Computed values

HSE06 on r2SCAN geometries gives an O atom (bonded to 1 In, 1 Ga and 1 Zn; 2.99 Å from the defect) at an O vacancy (charge 0; the missing O was bonded to 1 In, 1 Ga and 1 Zn; nearest metals In at 1.8 Å, Ga at 2.0 Å, Zn at 2.2 Å, In at 3.3 Å and In at 3.5 Å) in amorphous indium gallium zinc oxide with an atomic ratio of In:Ga:Zn = 2:3:1 (remark: such values missed their lab check; a learned potential made the glass; includes a lasting rearrangement of the glass) a ¹⁷O quadrupolar coupling constant C_Q of 4.34 MHz.
DFT-HSE06 gives interstitial O near the interface of amorphous HfO2 on amorphous InGaZnO4 (0.7 Å into the amorphous InGaZnO4 from interface 1, bonded to 1 In + 1 O at charge +1, bonded to 1 Ga + 1 In + 1 Zn at charge -2) (remark: one site in one model; this method missed its lab check) a thermodynamic transition level ε(+1/0) relative to the valence band maximum of amorphous InGaZnO4 of 1.45 eV, a conduction band minimum of amorphous InGaZnO4 minus the (+1/0) charge transition level of 1.17 eV, a thermodynamic transition level ε(+1/0) relative to the valence band maximum of amorphous HfO2 of 1.19 eV and a conduction band minimum of amorphous HfO2 minus the (+1/0) charge transition level of 4.36 eV.
PBEsol + Landauer transport gives H impurity at the bcc W Σ9 (114)[1-10] symmetric tilt GB (interstitial, 2.35 solute atoms per nm²) (remark: the same calculation in r2SCAN missed its lab check on pure metals' clean boundaries; may not be converged) an increase in resistance-area product over the clean boundary of 0 fΩ m², a specific resistance (resistance × area) of 1.23 fΩ m², a mean probability of electron backscattering at the interface of 53.9 % and a G/A (Landauer) of 0.4386 ×10¹⁵ S/m².
r2SCAN+rVV10 predicts that the reaction N (adatom) + As (top layer) → N (top layer) + As (adatom) (incorporation of an adatom) on clean InAs(110) surface (1.57 nm² cell) has a bond length averaged over the N adatom's bonds to the host lattice of 1.92 Å.
G0W0@ωB97X-D3(BJ)//ωB97X-D3(BJ) predicts that gaseous Se(SiMe3)Cl (name: chloro(trimethylsilyl)selenium) has an IE of occupied level 1, numbered from the top with degenerate levels merged of 8.8 eV, an IE of occupied level 2, numbered from the top with degenerate levels merged of 10.1 eV, an IE of occupied level 3, numbered from the top with degenerate levels merged of 11.4 eV, an IE of occupied level 4, numbered from the top with degenerate levels merged of 12.3 eV, an IE of occupied level 5, numbered from the top with degenerate levels merged of 13.2 eV and an IE of occupied level 6, numbered from the top with degenerate levels merged of 13.9 eV.
PBEsol + Landauer transport predicts that the fcc Rh Σ9 (221)[1-10] symmetrical tilt grain boundary containing W (substituting for Rh, 1.15 solute atoms per nm²) (remark: the same calculation in r2SCAN missed its lab check on pure metals' clean boundaries; may not be converged) has an increase in resistance-area product over the clean boundary of 0.047 fΩ m², a specific resistance (resistance × area) of 0.454 fΩ m², a mean probability of electron backscattering at the interface of 50.5 % and a G/A (Landauer) of 1.112 ×10¹⁵ S/m².
DFT-r2SCAN gives a Ga atom (bonded to 4 O at 1.83 to 1.89 Å) (the higher in coupling of 2 such) in non-crystalline In-Ga oxide of metal composition In:Ga = 2:1 (defect-free, quenched sample 3) (remark: such values missed their lab check; a learned potential made the glass) a gallium-71 quadrupolar coupling C_Q of 16.0 MHz and an EFG asymmetry parameter η of 0.33.
DFT-PBEsol predicts that the band of the antisymmetric N-C stretch of CH3 bonded to N (mixed with the rock of CH3 bonded to N; the higher in wavenumber of 2 such; 4 modes per cell) at the reacting site after the step Hf(NMe2)4 → Hf(NMe2)3* + NMe2* on bare ruthenium (0001) substrate (1.0 nm² cell) (remark: the product may have lower forms) has a mean length of the bonds involved in the stretch of 1.452 Å.
r2SCAN+rVV10 predicts that polar orthorhombic Hf0.5Zr0.5O2 (Pca2₁) with N on 3.12% of anion sites, charge-compensated by vacancies on 1.56% of O sites (clamped to the polar phase's (001) plane at -2% biaxial strain, in its own lowest orientation, one quasi-random Hf16Zr16O61N2 cell) has an effective CN of Hf of 6.7, an average bond length of Hf of 2.131 Å, an effective CN of Zr of 6.6, an average bond length of Zr of 2.141 Å, an effective CN of O of 3.4 and an average bond length of O of 2.135 Å.
PBEsol on r2SCAN geometries gives an extra V atom in amorphous Si3N4 (charge +2, Fermi level at mid-gap, mean over cells' lowest sites) (remark: not checked against measurements; a learned potential made the glass; the guest binds to a flaw of the glass in some cells) a solution energy referenced to bulk V of 1.40 eV and a solution energy relative to a free V atom of -4.58 eV.
RPBE//rev-vdW-DF2 gives the reaction Al(CH3CH(CH2)CH3)(Me-amd)* → Al(Me-amd)* + CH3CH(CH2)CH3* on Al/Cu-terminated θ-CuAl2(101) (Me-amd: N,N'-dimethylacetamidinate) an intrinsic activation energy of the surface step, from the adsorbed reactant of 0.45 eV.
r2SCAN ΔSCF on r2SCAN+rVV10 geometries gives a C atom (bonded to H and 2 C; one of 3 alike) of intact adsorbed pyridine on hydroxylated monoclinic HfO2(001), with 7.6 bridging OH per nm² (coverage 0.95 per nm²) (remark: its lab check passed, but had no case like this) a C 1s binding energy (referenced to the vacuum level of the adsorbate-free surface, calibrated to one measured line) of 290.70 eV.
LAK on r2SCAN geometries predicts that an O atom (bonded to 2 Ga and 1 Zn; to 2 Ga and 2 Zn without the defect; 3.95 Å from the defect) at interstitial H (charge +1; as a hydroxyl; nearest metals Zn at 2.4 Å, Zn at 2.4 Å, Zn at 2.4 Å, Zn at 2.7 Å and Ga at 2.7 Å) in amorphous Ga-Zn oxide (Ga:Zn = 1:1) (remark: such values missed their lab check; a learned potential made the glass) has a ¹⁷O quadrupolar coupling constant C_Q of 5.03 MHz.
DFT-PBEsol gives the band of the Hf-O stretch of OH bonded to Hf (one mode per cell) at the reacting site before the step Hf-O-H* + Ti(OMe)4 → Hf-O-Ti(OMe)3* + MeOH (earlier: HfCl4 binds at O-H and loses Cl as HCl, then H2O replaces the grafted group's Cl with OH, releasing HCl (three times)) on α-cristobalite SiO2(101) surface with 4.9 single silanol groups per nm² (1.6 nm² cell) (remark: not checked against measurements; less sure, as it couples to atoms that were held; rough, from few k-points) a sum of the two in-plane components of the infrared intensity per cell of 180 km/mol.
DD-PBE0 on HSE06 geometries gives the point defect Mn_{Sn} in rutile tin dioxide (charge -1, spin 2, about C2h symmetry, nucleus: Mn with 6 O at 1.95 to 2.12 Å, part of the defect and with the most spin) (remark: transition-metal guests' couplings missed their lab check; the orbital term is left out, and may be large) an A_iso(⁵⁵Mn) of -148 MHz and a ⁵⁵Mn dipolar HFC constant (A∥ − A_iso)/2 of -31.2 MHz.
r2SCAN+rVV10 gives a 2-atom Rh cluster on Si(111), with one CH3 on each top Si atom (lowest form found, unreacted with the surface) (remark: this method missed its lab check; may include a change of the surface itself; an atom lies within the surface; the lowest form lies wholly beneath the top layer) an Eb/n relative to isolated adatoms (positive = attractive) of 0.33 eV, a binding energy of one atom to the rest of the adsorbed cluster, relative to an isolated adatom (positive if bound) of 0.66 eV, an excess energy per atom relative to the bulk metal of 0.76 eV and a cohesive energy per atom of the adsorbed cluster, including its bonding to the surface, vs. free atoms (positive = bound) of 5.03 eV.
DFT-PBEsol predicts that rocksalt MgO with 1 Mg replaced by Cd in a supercell of 16 formula units (stress-free, space group Im-3m, pseudocubic axes a ≤ b ≤ c, single domain at 0 K and fixed strain) (remark: not checked against measurements; r2SCAN+rVV10 misses the rise in permittivity seen in real (Be,Mg)O films) has a dielectric constant along c between fields of ±1 MV/cm of 11.2, a polarization change ΔP along c under an applied field of 1 MV/cm of 0.91 μC/cm² and a dielectric energy density at an applied field of 1 MV/cm in the c direction of 0.45 J/cm³.
r2SCAN+rVV10 predicts that W4 cluster adsorbed on graphene (lowest heaped or upright form) has a shortest W-W internuclear distance in the cluster of 2.37 Å, a shortest distance to a surface C atom of 2.30 Å, a total Bader charge of the cluster of 1.47 e, a μ_spin(cluster), Hirshfeld of 1.8 μ_B and a binding energy of the cluster to the surface, relative to the free cluster in the same frozen geometry (positive if bound) of 3.28 eV.
PBEsol on r2SCAN geometries gives an Hf atom occupying an Mo site in amorphous MoN (mean over sites) (remark: not checked against measurements; a learned potential made the glass; some hops don't start from their lowest state; sites were chosen for an easy hop of the host's atom) a migration barrier into a neighboring Mo vacancy of 0.73 eV.
rev-vdW-DF2 predicts that the surface reaction ZrBr4* + SiI3* → ZrBr3* + SiBrI3* on the Si-terminated ZrSi2(021) surface (axes c < a < b) (remark: this method puts whole depositions too far uphill; an adsorbed state has a lower form, perhaps behind a barrier) has a surface reaction energy ΔE, each adsorbate in its own cell of 0.79 eV.
DD-PBE0 on HSE06 geometries gives the point defect Co_{Zr} in m-zirconia (charge +1, spin 2, about C1 symmetry, nucleus: Co with 6 O at 1.73 to 2.19 Å, part of the defect and with the most spin) (remark: a lower, rearranged state exists; the ground state is unsure) a Voronoi spin population of the atom of 2.538 electrons.
optB86b-vdW on r2SCAN geometries gives the point defect Ga_{B} in tantalum diboride (P6/mmm, no. 191) (remark: not checked against measurements) a Ga impurity formation energy, referenced to bulk Ga and bulk B of 3.89 eV.
LAK on r2SCAN geometries predicts that an H atom (of a hydroxyl; nearest O at 0.976 and 2.12 Å; its O has Ga at 1.89 Å (which has 5 O), Zn at 2.00 Å (4 O)) at interstitial H (charge +1; as a hydroxyl; nearest metals Ga at 2.4 Å, Zn at 2.6 Å, Ga at 2.7 Å, Ga at 3.3 Å and In at 3.4 Å) in amorphous In-Ga-Zn oxide (In:Ga:Zn = 1:2:1) (remark: such values missed their lab check, which had only other elements; a learned potential made the glass) has a ²H QCC (C_Q) of 0.263 MHz and an EFG asymmetry parameter η of 0.04.
optB86b-vdW on r2SCAN geometries predicts that the point defect In_{i} in diniobium nitride (P-31m, no. 162) (remark: not checked against measurements; a lower, disordered structure isn't counted; it pushes an atom of N off its site) has a solution energy of In relative to bulk In of 8.49 eV.
HSE06 on r2SCAN geometries gives wurtzite CdSe, space group P6₃mc (No. 186), doped with Br at 2.78% of the Se sites (4.9×10^20 cm^-3) (periodic array of neutral dopants, at the undoped r2SCAN+rVV10 lattice, no spin-orbit coupling) (remark: not checked against measurements) a number of free electrons per dopant atom of 1 and a computed undoped host band gap of 1.556 eV.
ωB97M-V//r2SCAN+rVV10 gives the ligand transfer F* + Si(CH3)4 → CH3* + SiF(CH3)3, which hands CH3 to a top Ga atom (originally bonded to 3 N and 3 F) on 3/4-ML F-covered GaN(0001) (ML = one F per top Ga) (1.40 nm² cell) (remark: r2SCAN+rVV10 missed its lab check on barriers; a higher saddle may lie on the way; a more strongly bound state lies off this path; other bonds change too; the polar slab has an unscreened field) an overall barrier height with desorption, max(Ej − Ei) for state j after state i of 0.92 eV.
transition-state theory on RPBE with r2SCAN+rVV10's prefactor predicts that a single Ag adatom on TiN(111), with a full layer of NH in the places of the next N (remark: the same calculation in r2SCAN+rVV10 missed its lab check on barriers; an idealized termination; only a scale, as the barrier is under 3 kT) has a Γ_hop per path in the easiest direction at 25 °C of 3.7e+11 s⁻¹, a Γ_hop per path in the easiest direction at 100 °C of 4.1e+11 s⁻¹, a Γ_hop per path in the easiest direction at 250 °C of 4.6e+11 s⁻¹ and a Γ_hop per path in the easiest direction at 400 °C of 5e+11 s⁻¹.
rev-vdW-DF2 predicts that adsorbed cyclo[CH(SiCl2)CHCHCHCH] on tetragonal MoSi2(110) with Mo/Si termination (remark: this method missed its lab check) has a formation energy ΔEf with respect to gaseous HCl, SiH4, CH4 and H2 of 1.55 eV.
rev-vdW-DF2 predicts that the SiH3N(CH3)2* → N(CH3)2* + SiH3* step on a mixed Ru/Si-terminated CsCl-type RuSi(110) slab carrying 14.4 extra Si atoms per nm² (0.97 nm² cell) (remark: not checked against measurements; the surface itself rearranges) has a surface reaction energy ΔE, each adsorbate in its own cell of -0.33 eV.
TASK on r2SCAN+rVV10 geometries predicts that Zn-substituted γ-InSe (R3m, 2% Zn on the In site, 3.4×10²⁰ cm⁻³) (bulk layered crystal, periodic array of neutral dopants, site beside 3 Se and 1 In (in its layer's lower half, along z), at the undoped r2SCAN+rVV10 lattice, site symmetry 3m, no spin-orbit coupling) (remark: not checked against measurements; another form is close in energy, and other methods may prefer it) has a free-hole count per dopant of 1.
RPBE predicts that Ga diffusion in bulk fcc Cu (remark: the same calculation in r2SCAN missed its lab check) has a diffusion barrier of the Ga_CuV_Cu pair of 0.71 eV.
DFT-HSE06 gives a normal As-As bond close to the interface between Al2O3 and the As-terminated GaAs(001) surface (1.5 Å into the GaAs from interface 2, the lower As-terminated (001) face of GaAs against Al2O3, total charge 0, reaction: among the atoms of As-As + H2, a step that breaks As-As, As-H, As-H, O-Al and Al-H and forms As-H, As-H and As-H) (remark: one path at one site in one model; an end point may not be fully relaxed; not checked against measurements) an energy of the reaction-path starting point relative to the neutral site and H2 at infinite separation of 0.16 eV and an EFS relative to neutral site + H2(g) of -0.14 eV.